Computed values

[MACE-MPA-0 (machine-learned potential)] Pb2CoN2 (I4/mmm) (remark: not the ground state): volume = 16.7 Å³ per atom